r²SCAN+rVV10 gives the reaction La-O + HF → La-F + H-O of one molecule with one La-O bond in amorphous La2Hf2O7 (at one 2.28 Å bond picked for a low product, with the attacked La bonded to 7 O, and the leaving O to 3 La at angles of 91° and 147° to the bond, before the molecule comes) (remark: a learned potential made the glass) a Bader charge on the attacked La atom of 2.12 e and a Bader charge on the leaving O atom of -1.35 e.
r²SCAN with a full core hole gives an O atom (neighbours Ga at 1.84 Å (which has 4 O), Ga at 1.88 Å (5 O), Ga at 1.93 Å (5 O)) in amorphous Ga-Zn mixed oxide with a molar Ga-to-Zn ratio of 5:1 (defect-free, melt-quenched sample 8, broadened by 1 eV, energy scale aligned to the experimental peak of ZnO) (remark: such values missed their lab check; a learned potential made the glass) a rising-edge energy at 0.25 Mb in the O K-edge absorption spectrum of 532.89 eV, an O K-edge absorption centroid position in the 528–548 eV window of 538.97 eV, a position of the 1st of 2 absorption peaks at the O K edge of 534.9 eV and a position of the 2nd of 2 oxygen K-edge absorption peaks of 538.2 eV.
PBE0-D3(BJ)/SMD//B3LYP-D4 gives aqueous Si–N cleavage of the Si(NH2)(OH)2-N(SiH3)2 cluster model of SiN_x with water as the reactant and NH3 as the promoter (3 additional explicit H₂O, etchant at 1 mol L⁻¹, associative reaction path) (remark: this method missed its lab check; in ωB97M-V/SMD it lies below a neighboring minimum, so is no barrier from that side) a ΔG(separated reactants → H-transfer TS3) at 25 °C of 50.0 kJ/mol and a relative Gibbs free energy of transition state 4 at 25 °C (Si–N bond cleavage and H transfer, separated reactants = 0) of 53.9 kJ/mol.
r2SCAN predicts that a Zn atom (bonded to 4 O; 3.43 Å from the defect) at an O vacancy (charge 0; the missing O was bonded to 2 In and 2 Zn; nearest metals Zn at 1.6 Å, In at 1.9 Å, In at 2.4 Å, Zn at 2.6 Å and Ga at 3.3 Å) in a-InGaZnO (In:Ga:Zn = 1:1:2) (remark: such values missed their lab check; a learned potential made the glass) has a ⁶⁷Zn C_Q of -23.9 MHz and an EFG asymmetry parameter η of 0.35.
PBEsol gives the band of the C-C stretch of CH3 bonded to C (mixed with the C-C stretch of CH2 bonded to C and Si; one mode per cell) at the reacting site after the step O-H* + Si(nPr)Cl3 → O-Si(nPr)Cl2* + HCl on hydroxylated (101) face of α-cristobalite SiO2 with 4.9 OH nm⁻² present as single silanols (lateral cell size 1.6 nm²) (remark: not checked against measurements; the product may have lower forms) an IR band intensity per simulation cell (electric field along the surface normal) of 0.7 km/mol.
r²SCAN+rVV10 predicts that wurtzite AlN with O on 6.25% of the anion sites and compensating vacancies on 2.08% of the cation sites ((0001) film at +2% biaxial strain, Al47N45O3 cell) has an average Bader charge of O of -1.75 e.
r²SCAN on HSE06 geometries gives a Cl–As defect pair (Cl_C–As_Si) in 4H-silicon carbide (4H polytype, charge +1, spin 1/2, on the hexagonal site of C and the hexagonal site of Si, about Cs symmetry, nucleus: Si with 4 C at 1.89 to 1.90 Å, 2.65 Å from the atom with the most spin) (remark: the isotropic part lacks core polarization) an A_iso(²⁹Si) of 2.63 MHz and an axial component b of the ²⁹Si hyperfine tensor (A∥ = a + 2b) of -1.31 MHz.
optB88-vdW//rev-vdW-DF2 predicts that Al(N(CH3)2)F adsorbed on Al-terminated Ni2Al3(10-11) (remark: the same calculation in rev-vdW-DF2 missed its lab check) has a formation energy (reference states: Al(s), CH4(g), NH3(g), HF(g), H2(g)) of -1.71 eV.